Compound & Case & Theory & Remark & Result \\
\hline
reaction AlH2(EtCp)* → AlH(EtCp)* + H* on Al/Ru-terminated RuAl(110) & - & rev-vdW-DF2 & this method missed its lab check; the top lies below the separated reactants or products & TS energy vs. gas-phase reactant -4.41 eV \\
Cl loss from adsorbed SiHCl3 to give SiHCl2* and Cl* on Ni/Si-terminated NiSi(111) with 7.8 atoms/nm² of predeposited Ni & slab area 1.16 × 10⁻¹⁴ cm² per cell & optB88-vdW//rev-vdW-DF2 & the same calculation in rev-vdW-DF2 missed its lab check on clean surfaces' barriers; only an estimate, as no saddle converged & TS energy vs. gas-phase reactant -1.39 eV \\
the reaction Ru(cymene)(chd)* → Ru(cyclo[CH2CHCHCHCHCH])(cymene)* + H* on Ru(10-15) precovered with 5.9 CO per nm² & 1.69 nm² cell, chd: 1,3-cyclohexadiene, cymene: p-cymene & r2SCAN+rVV10//rev-vdW-DF2 & the same calculation in rev-vdW-DF2 missed its lab check on clean surfaces' barriers; the barrier may be too high, as the path starts above the reactants' lowest state; any barrier to entering the layer is left out & TS energy vs. gas-phase reactant -4.88 eV \\
the reaction Rh(EtCp)(cod)* → Rh(cyclo[C(CHCH3)CHCHCHCH])(cod)* + H* on Rh(111) precovered with 5.7 NH per nm² & 1.57 nm² cell, cod: 1,5-cyclooctadiene & rev-vdW-DF2 & this method missed its lab check on clean surfaces' barriers; any barrier to entering the layer is left out & TS energy vs. gas-phase reactant 0.20 eV \\
reaction Ru(CO)4* → Ru(CO)3* + CO* on Ru/Si-terminated CsCl-type RuSi(110) precovered with 5.1 Cl per nm² & slab area 0.97 × 10⁻¹⁴ cm² per cell & r2SCAN+rVV10//rev-vdW-DF2 & the same calculation in rev-vdW-DF2 missed its lab check on clean surfaces' barriers; the barrier may be too high, as the path starts above the reactants' lowest state; the saddle has no imaginary mode on a rigid slab; the layer rearranges into a higher form than its reference, and a lower one may exist & TS energy vs. gas-phase reactant -2.59 eV \\
reaction HI* → H* + I* on Ir(111) precovered with 1.9 (MeCp) per nm² & slab area 1.61 × 10⁻¹⁴ cm² per cell & optB88-vdW//rev-vdW-DF2 & the same calculation in rev-vdW-DF2 missed its lab check on clean surfaces' barriers; any barrier to entering the layer is left out; the saddle is mainly another motion than the bond's breaking & TS energy vs. gas-phase reactant -0.30 eV \\
the reaction ScCp2Cl* → Sc(cyclo[CCHCHCHCH])CpCl* + H* on Al/Sc-terminated Al3Sc(111) precovered with 10.3 H per nm² & 2.03 nm² cell & optB88-vdW//rev-vdW-DF2 & the same calculation in rev-vdW-DF2 missed its lab check on clean surfaces' barriers; any barrier to entering the layer is left out & TS energy vs. gas-phase reactant -0.10 eV \\
SiH2Cl2* → SiH2Cl* + Cl* on Si-terminated C54-TiSi2(111) with 5.9 I/nm² preadsorbed & slab area 1.36 × 10⁻¹⁴ cm² per cell & RPBE//rev-vdW-DF2 & the layer has a lower arrangement that the search missed; the surface itself rearranges; counts from the reactant's rearranged layer; the saddle is mainly another motion than the bond's breaking & TS energy vs. gas-phase reactant 2.15 eV \\
*CH3OH → *CH2OH + *H on Mo(321) predosed with bromine to 6.3 atoms nm⁻² & slab area 1.11 × 10⁻¹⁴ cm² per cell & rev-vdW-DF2 & this method missed its lab check on clean surfaces' barriers; the layer rearranges into a higher form than its reference, and a lower one may exist; any barrier to entering the layer is left out & TS energy vs. gas-phase reactant 0.29 eV \\
reaction Al(N(CH3)2)3* → Al(N(CH3)2)2* + N(CH3)2* on Al/Ni-terminated NiAl(110) precovered with 2.4 Me-amd per nm² & 1.64 nm² cell, Me-amd: N,N'-dimethylacetamidinate & r2SCAN+rVV10//rev-vdW-DF2 & the same calculation in rev-vdW-DF2 missed its lab check on clean surfaces' barriers; the saddle has no imaginary mode on a rigid slab; any barrier to entering the layer is left out & TS energy vs. gas-phase reactant -0.96 eV \\
the reaction SiHCl3* → SiCl3* + H* on Si-terminated tetragonal MoSi2(112) precovered with 14.5 F per nm² & 1.24 nm² cell & rev-vdW-DF2 & this method missed its lab check on clean surfaces' barriers; the layer has a lower arrangement that the search missed; the surface itself rearranges; the layer rearranges into a higher form than its reference, and a lower one may exist; may include a further rebuilding of the surface & TS energy vs. gas-phase reactant 1.25 eV; ΔE_a,app (covered − clean), with gas-phase reference states 1.15 eV \\
reaction Pt(CH2CHCH2)2* → Pt(CH2CHCH2)* + CH2CHCH2* on Si-terminated PtSi(011) (axes b < a < c) precovered with 15.8 Si per nm² & slab area 1.58 × 10⁻¹⁴ cm² per cell & rev-vdW-DF2 & this method missed its lab check on clean surfaces' barriers; the barrier may be far too high, as the path may not begin at the reactant's lowest pose; the surface itself rearranges; the search may have missed a lower arrangement of the layer & TS energy vs. gas-phase reactant -2.27 eV \\
the reaction RhCl3* → RhCl2* + Cl* on Si-terminated MnP-type RhSi(011) (axes b < a < c) precovered with 20.2 Rh per nm² & 1.58 nm² cell & r2SCAN+rVV10//rev-vdW-DF2 & the same calculation in rev-vdW-DF2 missed its lab check on clean surfaces' barriers; the saddle is mainly another motion than the bond's breaking & TS energy vs. gas-phase reactant -6.56 eV \\
Al(CH3)2Cl* dissociation to Al(CH3)2* and Cl* on the Al/Ir-terminated IrAl(110) surface at a preadsorbed CH3 coverage of 7.8 nm⁻² & slab area 1.02 × 10⁻¹⁴ cm² per cell & RPBE//rev-vdW-DF2 & the surface itself rearranges; the layer rearranges into a higher form than its reference, and a lower one may exist & TS energy vs. gas-phase reactant 3.73 eV \\
the reaction SiH2I2* → SiH2I* + I* on Si/Ti-terminated Ti5Si3(0001) & - & optB88-vdW//rev-vdW-DF2 & the same calculation in rev-vdW-DF2 missed its lab check; the program warned about an electronic state; it probably has a faster way to split & TS energy vs. gas-phase reactant -2.82 eV \\
elementary step NbBr5* → NbBr4* + Br* on the Si termination of NbSi2(10-12) at 5.2 nm⁻² I precoverage & slab area 1.53 × 10⁻¹⁴ cm² per cell & optB88-vdW//rev-vdW-DF2 & the same calculation in rev-vdW-DF2 missed its lab check on clean surfaces' barriers; the saddle has no imaginary mode on a rigid slab; the surface itself rearranges; the layer rearranges into a higher form than its reference, and a lower one may exist & TS energy vs. gas-phase reactant 0.51 eV \\
dissociation of adsorbed C2H2 into 2 CH* on Al/Co-terminated CoAl(110) precovered with 4.4 CO nm⁻² & slab area 0.91 × 10⁻¹⁴ cm² per cell & optB88-vdW//rev-vdW-DF2 & the same calculation in rev-vdW-DF2 missed its lab check on clean surfaces' barriers; any barrier to entering the layer is left out & TS energy vs. gas-phase reactant -1.09 eV \\
SiH3N(CH3)2* → SiH2N(CH3)2* + H* on Si-terminated CoSi2(111) with 4.0 Cp nm⁻² preadsorbed & slab area 1.49 × 10⁻¹⁴ cm² per cell & r2SCAN+rVV10//rev-vdW-DF2 & the same calculation in rev-vdW-DF2 missed its lab check on clean surfaces' barriers; the layer has a lower arrangement that the search missed; the saddle has no imaginary mode on a rigid slab; the layer rearranges into a higher form than its reference, and a lower one may exist & TS energy vs. gas-phase reactant 0.56 eV \\
reaction Ni(CH2CHCH2)(Cp)* → Ni(CH2CHCH2)* + (Cp)* on Ni-terminated δ-Ni2Si(100) (axes b < a < c) precovered with 13.4 Si per nm² & slab area 1.05 × 10⁻¹⁴ cm² per cell & RPBE//rev-vdW-DF2 & DFT didn't follow the whole path & TS energy vs. gas-phase reactant -0.42 eV \\
reaction CuI* → Cu* + I* on Al-terminated θ-CuAl2(001) precovered with 6.8 I per nm² & slab area 1.46 × 10⁻¹⁴ cm² per cell & optB88-vdW//rev-vdW-DF2 & the same calculation in rev-vdW-DF2 missed its lab check on clean surfaces' barriers; the saddle has no imaginary mode on a rigid slab; the surface itself rearranges; the saddle is mainly another motion than the bond's breaking; a reactant or product has no intact minimum & TS energy vs. gas-phase reactant -1.89 eV; ΔE_a,app (covered − clean), with gas-phase reference states 1.01 eV \\